We ran GW (G₀W₀@PBE) on CdZnSeTe (P3m1) and found that its calculated bandgap energy is 1.31 eV.

We ran rev-vdW-DF2 on orthorhombic Pb4S2SeTe (Pmm2) (at 2 GPa) and found that its longest Te bond length in the first coordination shell is 3.072 angstrom and its ΔV/V0 is -5.040 %.

When Hf2Al3C4 (P63/mmc) is calculated with DFT-PBEsol, the N(E) within ~0.4 eV of EF is 0.100 states/eV per atom.

We ran DFT (LDA) on BaSrZr2O6 (Imm2) (remark: doubtful) and found that its directionally averaged hole effective mass (harmonic mean) is 2.381 m₀.

We ran SevenNet-0 (machine-learned potential) on orthorhombic intermetallic Au3CuSn4 (Pmma) (+3% [001] uniaxial strain) and found that its V/N is 22.8 A^3/atom.

We ran DFT-PBEsol on NaBiHf2O6 (Fm-3m) and found that its ΔEf is -2.56 eV per atom.

We ran DFT (r2SCAN) on WRu3O8 (C2/m) and found that its N(E) within ~0.4 eV of EF is 0.530 states/eV per atom.

When cubic potassium lanthanum titanium oxide KLaTi2O6 (Fm-3m) (constrained to the KLaHf2O6 lattice) is calculated with DFT (r2SCAN) (remark: doubtful), the directionally averaged hole effective mass (harmonic mean) is 1.407 m₀.